Computed values

Formula; Symmetry; Theory; Result
monoclinic ordered Zr₀.₂₅Ti₀.₇₅N; C2/m; GGA-PBEsol; "a-axis length 10.07 Å; b lattice parameter 3.038 Å; length of lattice vector c 5.288 Å; mass density 6.062 g/cc; average nearest-neighbor distance 2.096 Å; β (conventional cell) 99.97 degrees"
trigonal Ag₃As₂Ca₃P; P31m; GGA-PBEsol; "a-axis length 7.054 Å; length of lattice vector c 4.206 Å"